Simulation summary

DFT-r2SCAN predicts that Ta substituting for Ni at the Σ3 (112)[1-10] symmetric tilt grain boundary in CsCl-type NiAl (substituting on the most compressed Ni site, one solute atom per 0.80 nm²) (remark: not checked against measurements) has a segregation energy from a substitutional site in bulk NiAl (negative if bound) of 0.15 eV.